Computed values

compound; symmetry; system; theory; D(E) averaged from about 0.2 eV below to about 0.2 eV above E_F [states/eV per atom]
RuCoCu2Al6; P3m1; -; SCAN+rVV10; 0.338
NiRuScSi₂; I-4m2; -; HSE06 hybrid DFT; 0.316
AgSr₄(1 0 1) surface; I4/m; t_film = 11.2 Å; r2SCAN+D3(BJ)-ATM+SOC; 1.144
Ti₄HfC₅; I4/mmm; -; r2SCAN meta-GGA; 0.132